Simulation summary

A substitutional rhodium impurity at the cobalt site in inverse Heusler Mn2CoGa (1 of 8 replaced) was studied in PBEsol (remark: doubtful), where its substitution energy E_sub equals -0.3 eV. The (100) surface of CaMnOS in Cmc2_1 (5.6 Å slab) was studied in HSE06 (remark: not the ground state), where its ionization energy equals 4.6 eV. Within r2SCAN, Y2RhSn in P2_1/m is found to have a mean atomic volume of 25 Å³ per atom. The (001) surface of Cu8Sn in I4/mmm (3.7 Å slab) was studied in PBEsol, where its work function Φ equals 4.6 eV. The (010) surface of ZnGePAs in Cc (15.7 Å slab) was studied in OFR2 (remark: doubtful: it includes the strain energy of another functional's geometry), where its surface formation energy equals 0.8 J m⁻². Within TASK, SnPbGe4Si10 in Amm2 is found to have an energy at which optical absorption first reaches 10 per micrometre of 2.446 eV, a reflectance at 589 nm of 37.26 %, a real part of the complex refractive index at 589 nm of 4.129, an extinction coefficient at 589 nm of 0.130, a real part of the complex refractive index at 193 nm of 1.131 and an extinction coefficient at 193 nm of 2.782. Within MACE-MPA-0 (machine-learned potential), the (100) surface of ZrAu3 in Pmmn (9.6 Å film) is found to have a surface formation energy of 1.1 J m⁻². Within PBEsol, CoNi3Ag2Al6 in I4mm is found to have an E_f of -0.5 eV atom⁻¹. A substitutional zinc impurity at the magnesium site in Mg2HfPd9 in P4/mmm (1 of 4 replaced) was studied in HSE12s, where its mean density of states in a window of roughly ±0.4 eV centred on EF equals 0.500 states/eV per atom. Nb2V2C3 in C2/m was studied in r2SCAN, where its mean density of states in a window of roughly ±0.4 eV centred on EF equals 0.483 states/eV per atom. Within PBEsol+DMFT, FeCo3 in R-3m is found to have a calculated E_gap of 0.0 eV. Within SOGGA, Y5Ag in P4/mmm is found to have a mean density of states in a window of roughly ±0.2 eV centred on EF of 1.542 states/eV per atom. The (010) surface of Li2S in Pnma (5.6 Å film) was studied in PBEsol, where its surface formation energy equals 0.6 J m⁻². Within LDA, a neutral vacancy on the zinc sublattice (site 1 of 2) in CdZn2O3 in P2_1 (24-atom host supercell) (remark: doubtful: the moment doesn't fit the electron count, so bands are partly filled on this k-mesh) is found to have a net spin magnetic moment per cell of 1.75 μ_B and a largest local spin magnetic moment μ_spin of 0.331 μ_B. A substitutional selenium impurity at the antimony site in Ba2HgSbBi in Cmc2_1 (1 of 6 replaced) was studied in PET-OMat-S (machine-learned potential), where its substitution energy E_sub equals -1.5 eV. Within r2SCAN, a neutral native nitrogen interstitial in ZrWN2 in P-6m2 (32-atom host supercell) is found to have a greatest distance moved by any host atom of 1.331 Å.